Computed values

Formula & Symmetry & System & Method & Remark & Result \\
\hline
Pb$_{3}$CdSeTe$_{3}$ & Cm, no. 8 & +3% biaxial strain parallel to (001) & GLLB-SC & doubtful & harmonic average of the effective mass of holes over crystal directions 0.305 mₑ \\
Na$_{3}$ClI$_{2}$ & Imm2, no. 44 & - & r²SCAN & doubtful & harmonic average of the effective mass of holes over crystal directions 1.972 mₑ \\
Cs$_{2}$PtAs$_{2}$ & Cmcm, no. 63 & - & r²SCAN & doubtful & harmonic average of the effective mass of holes over crystal directions 1.078 mₑ \\
GaAlSTeSe & P1 & - & r²SCAN & - & harmonic average of the effective mass of holes over crystal directions 0.618 mₑ; median energy of optical transitions 5.505 eV \\
CdZn$_{6}$Se$_{7}$ & R3m, no. 160 & -0.75% biaxial strain parallel to (0001) & r²SCAN & - & harmonic average of the effective mass of holes over crystal directions 0.445 mₑ; strain energy 1.028 meV per atom; average in-plane normal stress (+ tensile, − compressive) -0.941 GPa \\
C6H5IN2 & P-1 & - & LDA & doubtful & harmonic average of the effective mass of holes over crystal directions 2.791 mₑ \\
ScCa$_{2}$TaO$_{6}$ & Fm$\bar{3}$m, no. 225 & same cell size and shape as ScPb$_{2}$TaO$_{6}$ & HSE06 & doubtful & harmonic average of the effective mass of holes over crystal directions 1.277 mₑ \\
C$_{14}$H$_{8}$O$_{2}$ & P2$_{1}$/c, no. 14 & - & r²SCAN & - & harmonic average of the effective mass of holes over crystal directions 4.035 mₑ \\
Cs$_{2}$SnCl$_{5}$Br & I4mm, no. 107 & same cell size and shape as Cs$_{2}$GeCl$_{5}$Br & r²SCAN+D3(BJ) & doubtful & harmonic average of the effective mass of holes over crystal directions 1.352 mₑ \\
C$_{50}$H$_{56}$F$_{4}$N$_{4}$S$_{2}$ & P$\bar{1}$, no. 2 & - & LDA & doubtful & harmonic average of the effective mass of holes over crystal directions 4.246 mₑ \\
Lu2Bi4O9 & C2/m & - & EV93 & doubtful & harmonic average of the effective mass of holes over crystal directions 2.932 mₑ \\
NaScAg$_{2}$Cl$_{6}$ & R3, no. 146 & P = 6 GPa & HLE17 & doubtful & harmonic average of the effective mass of holes over crystal directions 2.881 mₑ \\
In$_{2}$GaSe$_{2}$S & P3m1, no. 156 & +2.4% shear, axes [1$\bar{1}$00] and [0001] & r²SCAN+D3(BJ) & - & harmonic average of the effective mass of holes over crystal directions 0.293 mₑ; strain energy 0.494 meV per atom; shear stress 0.265 GPa \\
BaPb2GaO4F & I4/mcm & - & r²SCAN & - & harmonic average of the effective mass of holes over crystal directions 0.739 mₑ \\
Rb$_{2}$TeO$_{2}$F$_{4}$ & I4/m, no. 87 & - & mBJ & doubtful & harmonic average of the effective mass of holes over crystal directions 9.033 mₑ \\
C$_{16}$H$_{4}$F$_{10}$N$_{4}$ & P$\bar{1}$, no. 2 & - & HSE06+D3(BJ) & doubtful & harmonic average of the effective mass of holes over crystal directions 4.742 mₑ \\
trimethylamine borane (C$_{3}$H$_{12}$BN) & R3m, no. 160 & P = 3 GPa & rVV10 & - & harmonic average of the effective mass of holes over crystal directions 2.520 mₑ \\
LiZn$_{2}$ScO$_{4}$ & Aem2, no. 39 & - & PBEsol & - & harmonic average of the effective mass of holes over crystal directions 2.681 mₑ; relative energy vs. I$\bar{4}$2m ordering 12.55 meV per atom \\
tetragonal calcium titanate perovskite & - & uniaxially strained by +1.5% along [110], zero transverse strain & r²SCAN & doubtful & harmonic average of the effective mass of holes over crystal directions 1.948 mₑ \\
ordered Ga$_{0.2}$Al$_{0.8}$P$_{0.2}$As$_{0.8}$ & R3m, no. 160 & +3.38% shear, axes [1$\bar{1}$00] and [11$\bar{2}$0] & PBEsol & - & harmonic average of the effective mass of holes over crystal directions 0.212 mₑ; strain energy 3.620 meV per atom; shear stress 1.530 GPa \\
ordered W$_{0.5}$Mo$_{0.5}$O$_{3}$ & - & isolated sheet, biaxial in-plane strain ε = +0.8% & r²SCAN & - & harmonic average of the effective mass of holes over crystal directions 1.182 mₑ; strain energy 1.183 meV per atom; mean in-plane stress (σ$_{xx}$ + σ$_{yy}$)/2 (negative in compression) 1.622 N/m \\
ordered GaTe$_{0.25}$Se$_{0.25}$S$_{0.5}$ & P1, no. 1 & - & r²SCAN+D3(BJ) & - & harmonic average of the effective mass of holes over crystal directions 0.446 mₑ \\
Rb$_{3}$NbTe$_{4}$ & I$\bar{4}$3m, no. 217 & - & BEEF-vdW & - & harmonic average of the effective mass of holes over crystal directions 0.922 mₑ; elastic stiffness coefficient c$_{11}$ 22.43 GPa; elastic stiffness coefficient c$_{12}$ 3.84 GPa; elastic stiffness coefficient c$_{44}$ -2.57 GPa \\
indium niobate (InNbO$_{4}$) & P2/c, no. 13 & - & PBEsol & - & harmonic average of the effective mass of holes over crystal directions 1.947 mₑ \\
ordered In$_{0.5}$Al$_{0.5}$S$_{0.25}$Te$_{0.75}$ & P3m1, no. 156 & (0001)-plane biaxial strain: +2%, cell clamped out of plane & rev-vdW-DF2 & doubtful: the gap is so narrow that the bands may be inverted & harmonic average of the effective mass of holes over crystal directions 0.204 mₑ \\
rubidium tetrachloroaurate (RbAuCl$_{4}$) & C2/c, no. 15 & - & PBEsol & doubtful & harmonic average of the effective mass of holes over crystal directions 3.030 mₑ \\
C$_{8}$H$_{18}$N$_{2}$Te$_{4}$ & C2/m, no. 12 & - & r²SCAN+D3(BJ) & - & harmonic average of the effective mass of holes over crystal directions 1.181 mₑ \\
C$_{8}$H$_{7}$ClO$_{2}$Ru & P$\bar{1}$, no. 2 & - & r²SCAN+D3(BJ) & doubtful & harmonic average of the effective mass of holes over crystal directions 7.775 mₑ \\
dimagnesium carbide (Mg$_{2}$C) & Fm$\bar{3}$m, no. 225 & -2.25% biaxial strain parallel to (001) & optB88-vdW & - & harmonic average of the effective mass of holes over crystal directions 0.665 mₑ \\
ordered PbS$_{0.4}$Se$_{0.2}$Te$_{0.4}$ & I4mm, no. 107 & +2.4% biaxial strain parallel to (110) & r²SCAN & - & harmonic average of the effective mass of holes over crystal directions 0.438 mₑ; strain energy 9.632 meV per atom; average in-plane normal stress (+ tensile, − compressive) 1.956 GPa \\
Nb$_{2}$Sn$_{3}$S$_{10}$ & C2/m, no. 12 & +1.5% shear, axes [010] and [100] & r²SCAN+D3(BJ) & doubtful & harmonic average of the effective mass of holes over crystal directions 0.893 mₑ \\
HgN6 & P21/c & +1.5% biaxial strain in the (100) plane & r²SCAN+D3(BJ) & - & harmonic average of the effective mass of holes over crystal directions 2.472 mₑ \\